Simulation summary

| Formula | System | Functional | Remark | Result |
|---|---|---|---|---|
| aqueous conversion of [Hg(CH2N5)2(H2O)2] (distorted seesaw, singlet, ligand bound by 2 ring N) to [Hg(CH2N5)2(H2O)] (T-shaped, singlet, ligand bound by 2 ring N) | balanced by liquid water; ligand, in any protonation state: 5-aminotetrazolate | LC-ωPBE-D3(BJ)/SMD//B3LYP-D4 with no outer waters | not checked against measurements | standard Gibbs energy change at 25 °C -6.2 kJ/mol |
| the reaction HfF4(g) + 1/2 Si2Cl6(g) + 7/2 H2(g) → HfSi(s) + 3 HCl(g) + 4 HF(g) | - | optB88-vdW//rev-vdW-DF2 | this method missed its lab check, putting depositions too far uphill | electronic reaction energy 7.52 eV; reaction free energy with each gas at 1 bar (200 °C) 6.41 eV; reaction free energy with each gas at 1 bar (300 °C) 6.12 eV; reaction free energy with each gas at 1 bar (400 °C) 5.84 eV |
| CH3C(CH)O* → CH2C(CH)O* + H* on η2-CuAl(001) (Al/Cu-terminated, axis convention b < c < a) | - | r2SCAN+rVV10//rev-vdW-DF2 | not checked against measurements | reaction energy (each species adsorbed separately) 0.31 eV |
| interstitial O near the interface of Al2O3 on Al0.25Ga0.75N(0001) | 0.5 Å into the Al0.25Ga0.75N from interface 1, the Ga face, (0001), of Al0.25Ga0.75N against Al2O3, bonded to 1 Al + 3 Ga at charge +2, bonded to 1 Al + 2 Ga at charge -2, Fermi level at the VBM of Al0.25Ga0.75N, against O2 molecules | HISS | one site in one model; includes a wider rearrangement of the stack; the defect moves or rebonds away from this site; its depth differs with its charge; not checked against measurements | formation energy (charge -2) 8.03 eV |
| wurtzite ZnO with S on 2.08% of the anion sites | stress-free, Zn48O47S cell, uniform polarization reversal through the layered hexagonal structure | PBEsol | the same calculation in r2SCAN+rVV10 missed its lab check; real films switch at far lower fields | intrinsic coercive field from the path's steepest slope (forward) 19.7 MV/cm; intrinsic coercive field from the path's steepest slope (backward) 19.7 MV/cm |
| CH2CH2I* on F-precovered Rh(111), 9.9 F nm⁻² | 1.01 nm² cell | RPBE//rev-vdW-DF2 | the same calculation in rev-vdW-DF2 missed its lab check on clean surfaces | formation energy (against CH4(g), HI(g) and H2(g)) 2.12 eV |
| an O vacancy in amorphous InGaZnO4 (cooled at 270 K/ps) | mean over 3 sites with 1 In + 2 Ga around the O site | HSE06 | a learned potential made the glass; not checked against measurements | lowest single-hop barrier (charge +2, the vacancy moves) 0.88 eV |
| Hf-N bond-breaking reaction in wet etching of an oxidized hafnium nitride surface (modeled as the cluster HfF3-NHHf(OH)3) by aqueous HCl | 3 further explicit waters, etchant at 1 mol/L, its parts already together, a path on which the metal first binds the new group | ωB97M-V/SMD//B3LYP-D4 | this method missed its lab check; the change with temperature is unreliable; the metal has fewer neighbors than in many solids, so may react far more easily than its film; the metal may hold too few waters; ωB97M-V's barriers on metals are below measured ones; forms with a further bridge, which can be much lower, were left out | Gibbs energy barrier at 80 °C (largest rise from the reactants or any minimum reached first) 66.5 kJ/mol; log10 of the Eyring rate per bond in s⁻¹ (80 °C, 1 mol/L of preassociated etchant) 3.0 |